Calculations on GaP (space group I-4m2) with MS2 yield a ΔH$_{f}$ of 0.08 eV atom⁻¹. In the lab, GaP (F-43m) shows a formation enthalpy of -101 kJ/mol, or -0.523 eV/atom. With revPBE, we obtain for calcium subnitride (space group R$\bar{3}$m) (remark: doubtful: it includes the strain energy of another functional's geometry) a ΔH$_{f}$ of -0.62 eV atom⁻¹. With SevenNet-0+D3(BJ) (machine-learned potential), we obtain for SiGeCO$_{6}$ (space group P2) a ΔH$_{f}$ of -1.76 eV atom⁻¹. With PBE+U, we obtain for SrCr$_{2}$O$_{5}$ (space group C2/m) a ΔH$_{f}$ of -2.36 eV atom⁻¹. Calculations on ordered Hg$_{0.25}$Zn$_{0.75}$Te (space group P3m1) with SevenNet-l3i5+D3(BJ) (machine-learned potential) yield a ΔH$_{f}$ of -0.30 eV atom⁻¹. With RPBE, we obtain for Sn2CO6 (space group C222) (remark: doubtful: it includes the strain energy of another functional's geometry) a ΔH$_{f}$ of -0.95 eV atom⁻¹. With DFT-r2SCAN, we obtain for ordered Na$_{0.25}$Rb$_{0.75}$H (space group Fmm2) a ΔH$_{f}$ of -0.23 eV atom⁻¹. Calculations on NbSiC2 (space group P3m1) with PET-MAD-S 1.6 (machine-learned potential) yield a ΔH$_{f}$ of -0.07 eV atom⁻¹. With LAK, we obtain for HfGe2TiO8 (space group C222) (remark: doubtful: it includes the strain energy of another functional's geometry) a ΔH$_{f}$ of -2.70 eV atom⁻¹. With PET-OMat-S (machine-learned potential), we obtain for Ga$_{2}$PCl (space group Pmn2$_{1}$) (remark: doubtful: it includes the strain energy of another functional's geometry) a ΔH$_{f}$ of -0.46 eV atom⁻¹. With DFT-PBE, we obtain for Ni$_{4}$AlSi (space group P$\bar{6}$m2) a ΔH$_{f}$ of -0.49 eV atom⁻¹. With MACE-MPA-0 (machine-learned potential), we obtain for Ba3NBi (space group P63/mmc) a ΔH$_{f}$ of -0.79 eV atom⁻¹.